Calculated properties

Zr3CN2 (P-3m1) / LAK / density of states within about 0.2 eV of the Fermi energy: 0.277 states/eV per atom
Li₂PdH₂ (I4/mmm, tetragonal) / vdW-DF-C09 / density of states within about 0.2 eV of the Fermi energy: 0.084 states/eV per atom
AlNbC₂ (P6̄m2, hexagonal) / PBE / density of states within about 0.2 eV of the Fermi energy: 0.297 states/eV per atom / mean Fermi speed: 4.123 10⁵ m/s
LaFeO₂S (P4/mmm, tetragonal) / RPBE / density of states within about 0.2 eV of the Fermi energy: 0.525 states/eV per atom / spin polarization P close to the Fermi level: -55.95 % / maximum spin magnetic moment on a single atom: 3.010 μ_B
Mn₂PF (R3̄m, rhombohedral), in the Ni₂PF lattice / LDA / density of states within about 0.2 eV of the Fermi energy: 1.110 states/eV per atom / mean Fermi speed: 1.803 10⁵ m/s / spin polarization P close to the Fermi level: -41.62 % / maximum spin magnetic moment on a single atom: 2.337 μ_B
SnSiTe (P4/nmm) / PBE+D3(BJ) / density of states within about 0.2 eV of the Fermi energy: 0.422 states/eV per atom
L12 PtNi₃ (Pm3̄m, cubic) / r²SCAN / density of states within about 0.2 eV of the Fermi energy: 1.178 states/eV per atom / spin polarization P close to the Fermi level: -77.99 % / maximum spin magnetic moment on a single atom: 0.905 μ_B
CuO (P42/mmc) / r²SCAN / density of states within about 0.2 eV of the Fermi energy: 0.533 states/eV per atom / mean Fermi speed: 3.103 10⁵ m/s
PtIn₂ (Fm3̄m, cubic) / r²SCAN / density of states within about 0.2 eV of the Fermi energy: 0.366 states/eV per atom / mean Fermi speed: 11.84 10⁵ m/s / isotropic shear modulus μ (Hill approximation): 31.09 GPa / Hill-averaged Young's modulus: 85.07 GPa / elastic tensor component C11: 145.5 GPa / elastic tensor component C12: 88.43 GPa
FeCo₄Ni (P3m1, trigonal), +1% (0001) biaxial strain / r²SCAN / density of states within about 0.2 eV of the Fermi energy: 0.662 states/eV per atom / spin polarization P close to the Fermi level: -61.62 % / maximum spin magnetic moment on a single atom: 2.728 μ_B
TaSi₃Ge₄ (P4̄3m, cubic) / PBE / density of states within about 0.2 eV of the Fermi energy: 0.457 states/eV per atom / isotropic shear modulus μ (Hill approximation): 25.59 GPa / Hill-averaged Young's modulus: 68.47 GPa / elastic tensor component C11: 96.68 GPa / elastic tensor component C12: 57.39 GPa / elastic tensor component C44: 30.53 GPa
YTiO3 (Pm-3m) / PBEsol / density of states within about 0.2 eV of the Fermi energy: 0.365 states/eV per atom / isotropic shear modulus μ (Hill approximation): 63.76 GPa / Hill-averaged Young's modulus: 173.3 GPa / elastic tensor component C11: 380.3 GPa / elastic tensor component C12: 117.3 GPa / elastic tensor component C44: 37.45 GPa
Hf2AlTiC4 (Pmmm), -0.5% uniaxial strain along [100] / PBE / density of states within about 0.2 eV of the Fermi energy: 0.324 states/eV per atom
Ta₅Al₂C₃ (R3̄m, rhombohedral), +1% (0001) biaxial strain / BLYP / density of states within about 0.2 eV of the Fermi energy: 0.250 states/eV per atom
famatinite-type Cu₃SbSe₄ / PBE / density of states within about 0.2 eV of the Fermi energy: 0.368 states/eV per atom
beta-LiPb / PBE / density of states within about 0.2 eV of the Fermi energy: 0.354 states/eV per atom / mean Fermi speed: 13.69 10⁵ m/s